{"formula": "amorphous In-Ga-Zn oxide (In:Ga:Zn = 1:3:6)", "case": "O atom (neighbours Ga at 1.84 Å (which has 4 O), Zn at 1.88 Å (3 O), Zn at 1.97 Å (5 O); 2.45 Å from the defect) at interstitial H (charge 0; as H on metal; nearest metals Zn at 1.7 Å, Zn at 1.7 Å, Ga at 2.8 Å, Zn at 2.8 Å and Zn at 3.1 Å)", "xc": "r2SCAN", "remark": "a learned potential made the glass; the structure isn't a minimum in HSE06; this form is never the stable one in HSE06", "net s spin on the atom (in its PAW sphere) [electrons]": 0.003, "net p spin on the atom (in its PAW sphere) [electrons]": 0.105}